Ag3SiF7 in Cm, monoclinic, lead at the silver position (3-fold site), on 1 of 9 sublattice sites
functional: MS1
remark: doubtful: it includes the strain energy of another functional's geometry
ΔE_sub: -1.37 eV

palladium silicide in P4/nmm, tetragonal
functional: DFT-LDA
N(E) within ~0.4 eV of EF: 0.185 states/eV per atom

Pt4NiCuAl9 in P1, neutral Pt vacancy (site 4 of 4), 45-atom cell, from the pure elements
functional: r2SCAN+SOC
remark: doubtful: it includes the strain energy of another functional's geometry
energy of formation: 3.75 eV

CaMg2PBi in P3m1, trigonal, neutral bismuth antisite on the phosphorus site, relative to the pure elements, supercell of 45 atoms
functional: DFT (PBEsol)
energy of formation: 0.91 eV

Mn2Ni5Si in Pbam, orthorhombic, molybdenum at the manganese position, on 1 of 8 sublattice sites
functional: DFT (PBEsol)
ΔE_sub: 1.05 eV

CrSb3S8 in R-3m
functional: MS0
remark: doubtful: it includes the strain energy of another functional's geometry
formation energy from the elements: -0.31 eV per atom

LaScPt2Ge2(11-20) surface in P-3m1, trigonal, thickness t = 8.7 Å
functional: DFT (PBEsol)
γ_surf: 1.59 J/m²

Sc5RuPd4(110) surface in P4/mmm, tetragonal, thickness t = 4.6 Å
functional: HSE06 hybrid DFT
remark: doubtful: it includes the strain energy of another functional's geometry
γ_surf: 1.41 J/m²

Nb2PtGa3 in P63/mmc, neutral Nb vacancy, 36-atom cell
functional: MS0
N(E) within ~0.4 eV of EF: 0.415 states/eV per atom

FrZnBi in P-6m2, (11-20) surface, 9.4 Å film
functional: r2SCAN meta-GGA
E_vac − E_CBM: 2.47 eV

Cd3Zn2S3Te2 in I-4m2, tetragonal
functional: DFT-LDA
calculated bandgap: 0.38 eV

strontium nitride fluoride(001) surface in Fd-3m, cubic, thickness t = 7.9 Å
functional: HSE06 hybrid DFT
avg. NN distance rNN: 2.546 Å
separation of the film's two opposite outermost atomic planes: 5.414 Å
minimum distance between any two atoms: 2.485 Å